C2H5SH(ads) on clean Ru(10-10) (adsorbed without dissociation, 1.09/nm²) was studied in r2SCAN+rVV10 (remark: at best metastable, as a reacted form is lower in r2SCAN+rVV10), where its net Bader charge of the adsorbate equals 0.02 e and its Φ(with adsorbate) − Φ(without adsorbate) equals -1.06 eV.